First-principles data

- Ra3BaAs2 (radium barium arsenide) in P-3m1: r²SCAN density 4.63 g/cm³, cohesive energy 3.02 eV/atom
- Sc2BC2 in I4/mmm: r2SCAN+rVV10 density 3.52 g/cm³, energy above competing phases -21 meV/atom, cohesive energy 6.75 eV/atom, states at Fermi level 0.34 per eV per atom
- MoGeSi in P4/nmm: r²SCAN density 7.66 g/cm³, energy above competing phases 41 meV/atom, cohesive energy 5.00 eV/atom, states at Fermi level 0.08 per eV per atom
- AgH3F4 in R-3: r2SCAN+D4 density 3.99 g/cm³
- antiperovskite K3OI: r2SCAN+rVV10 density 2.99 g/cm³, energy above competing phases -4 meV/atom, cohesive energy 2.85 eV/atom
- Mg2Zr2Se3S2 in P-3m1: GGA-PBE density 4.34 g/cm³, energy above competing phases 153 meV/atom, cohesive energy 4.54 eV/atom, states at Fermi level 0.71 per eV per atom
- SrGa2P2 in P63/mmc: r2SCAN+rVV10 density 4.34 g/cm³, energy above competing phases 13 meV/atom, cohesive energy 3.81 eV/atom
- Sr2GaGeP in P2_1/m: r2SCAN+rVV10 density 4.13 g/cm³, energy above competing phases 47 meV/atom, cohesive energy 3.78 eV/atom
- Li-Mg-Ga compound LiMgGa in Cmcm: r²SCAN density 3.21 g/cm³, energy above competing phases 58 meV/atom, cohesive energy 2.25 eV/atom, states at Fermi level 0.29 per eV per atom
- BeICl in C2/c: r2SCAN+rVV10 density 3.26 g/cm³, cohesive energy 3.38 eV/atom
- WBeB (tungsten beryllium boride) in P-6m2: r²SCAN density 12.21 g/cm³, cohesive energy 6.27 eV/atom, states at Fermi level 0.251 per eV per atom
- ScGeSi in Cmcm: r²SCAN density 4.56 g/cm³, energy above competing phases 51 meV/atom, cohesive energy 4.74 eV/atom, states at Fermi level 0.34 per eV per atom